Simulation summary

formula, symmetry, system, functional, remark, result
NbCoNiAl, F-43m, "neutral Nb vacancy, 32-atom cell", WC, -, electronic DOS in a window of about ±0.4 eV centered on the Fermi energy 0.950 states/eV per atom; spin polarisation near the Fermi level -4.89 %; total magnetization of the cell 2.742 μ_B; largest atomic spin magnetic moment 0.419 μ_B
BaZnSn, "Cmcm, no. 63", -, vdW-DF3-opt1, -, electronic DOS in a window of about ±0.4 eV centered on the Fermi energy 0.397 states/eV per atom
Yb3PbO, Pm-3m, "Sc substituting for Yb, 16.7% Sc", OFR2, -, electronic DOS in a window of about ±0.4 eV centered on the Fermi energy 0.466 states/eV per atom
PdCu6, "P4/mmm, no. 123", -, optPBE-vdW, -, electronic DOS in a window of about ±0.4 eV centered on the Fermi energy 0.299 states/eV per atom
In5S8, "I-4m2, no. 119", -, r²SCAN, -, electronic DOS in a window of about ±0.4 eV centered on the Fermi energy 0.713 states/eV per atom
CaCu2Zn2, "I4/mmm, no. 139", "neutral v(Zn) (5-fold site), simulation box of 30 atoms", vdW-DF-cx, -, electronic DOS in a window of about ±0.4 eV centered on the Fermi energy 0.431 states/eV per atom
InSnSe3, "P-1, no. 2", "neutral Sn(i), simulation box of 30 atoms", HISS, "doubtful: the average over energy may be far from the value at the Fermi level itself, and can even change the other way", electronic DOS in a window of about ±0.4 eV centered on the Fermi energy 0.139 states/eV per atom
AuAg, "P-3m1, no. 164", "neutral v(Ag), simulation box of 36 atoms", r²SCAN, doubtful, electronic DOS in a window of about ±0.4 eV centered on the Fermi energy 0.316 states/eV per atom